Calculated properties

Formula & Case & Functional & Remark & Result \\
\hline
a-HfO$_2$ with a surface OH coverage of 6.7 per nm² & reaction O-H* + Hf(MeCp)2Me2 → O-Hf(MeCp)Me2* + MeCpH (Hf(MeCp)2Me2 = dimethylbis(methylcyclopentadienyl)hafnium) at a full inhibitor layer of bis(dimethylamino)dimethylsilane (bound by SiMe2(NMe2)2 + H* → SiC4H12N* + C2H7N; 1.7 per nm²), A = 1.19 nm² per cell & r²SCAN+rVV10 & a surface atom is drawn up, over an unknown barrier; an unconfirmed saddle; one patch of a glass that a learned potential made & H–C distance between the reacting atoms in the transition state 1.33 angstrom; Hf–O distance between the reacting atoms in the transition state 2.09 angstrom; O–H distance between the reacting atoms in the transition state 1.33 angstrom; reacting hafnium–carbon distance at the transition state, shortest of 5 2.87 angstrom; largest of 5 reacting Hf–C interatomic distances at the saddle point 3.75 angstrom \\
amorphous Si$_3$N$_4$ surface with 4.3 NH$_2$ nm⁻² and 4.3 NH nm⁻² & reaction N-H* + Ru(EtCp)(dmpd) → N-Ru(dmpd)* + EtCpH (Ru(EtCp)(dmpd) = (2,4-dimethylpentadienyl)(ethylcyclopentadienyl)ruthenium) at a full inhibitor layer of acetic acid (bound by AcOH + NH2* → C2H3O2* + NH3; 4.3 per nm²), A = 1.16 nm² per cell & r²SCAN+rVV10 & a spectator ligand has slipped on or left its metal; one patch of a glass that a learned potential made; the slab has a lower form & H–C distance between the reacting atoms in the transition state 1.44 angstrom; Ru–N distance between the reacting atoms in the transition state 2.14 angstrom; N–H distance between the reacting atoms in the transition state 2.47 angstrom; reacting ruthenium–carbon distance at the transition state, shortest of 5 2.15 angstrom; largest of 5 reacting Ru–C interatomic distances at the saddle point 2.21 angstrom \\
methylated amorphous SiO$_2$ with 2.8 Si-CH$_3$/nm² and 1.4 OH/nm² (model of SiOCH) & reaction O-H* + Ru(tmm)(CO)3 → O-Ru(CO)3(tmm·H)* (Ru(tmm)(CO)3 = tricarbonyl(trimethylenemethane)ruthenium) at a full inhibitor layer of benzoic acid (bound by PhCOOH + OH* → C7H5O2* + H2O; 0.7 per nm²), A = 1.45 nm² per cell & r²SCAN+rVV10 & one patch of a glass that a learned potential made; the slab may have a lower form & H–C distance between the reacting atoms in the transition state 1.49 angstrom; Ru–O distance between the reacting atoms in the transition state 2.27 angstrom; O–H distance between the reacting atoms in the transition state 1.14 angstrom; Ru–C distance between the reacting atoms in the transition state 3.33 angstrom \\